Calculations on the (0 0 1) surface plane of V₂Cl (vanadium chloride) (C222, #21) (slab thickness = 11.5 Å) with PBE yield a mean distance to the nearest neighbour of 2.391 Å, a distance between the film's outermost nuclei of 9.562 Å and a shortest distance between two atoms of 2.385 Å.